Simulation summary

| Formula | Space group | System | Theory | Result |
|---|---|---|---|---|
| YIrTe | F-43m, No. 216 | - | r2SCAN+rVV10 | volume 22.9 Å³ per atom |
| LiZnGaO3 | P21, No. 4 | - | a calculation of effective masses (r2SCAN on HSE06's structure, without spin-orbit coupling) | holes' distance to the next band at their edge 0.00 eV |
| Pd3Zn2(511) slab | Cmmm, No. 65 | - | r2SCAN | work function 4.75 eV |
| Be2Nb2O7 | P-1 | - | HSE06 | volume 10.4 Å³ per atom |
| Nb3VO5 | P21/m | - | r2SCAN+U | magnetic moment 0.00 μB per atom |
| CdInGaGeN4 | Pc, No. 7 | - | r2SCANh | theoretical least direct gap 1.91 eV; theoretical band gap with spin-orbit coupling 1.91 eV; density 6.75 g/cm³; energy above competing phases 6 meV/atom |
| HgNiMn2O6 | R-3, No. 148 | - | r2SCAN+U | volume 10.6 Å³ per atom |
| GePoO4 | I41/a | temperature: 900, bands: hse06, carriers: electrons, doping: 19 | r2SCAN's bands fitted to HSE06's (with spin-orbit coupling) | band gap of the bands used, in HSE06 with spin-orbit coupling 3.45 eV |